{"compound": "Ag5 Br2 F3", "space_group": "C2/m", "method": "DFT-PBEsol", "energy of formation [eV/atom]": -0.69}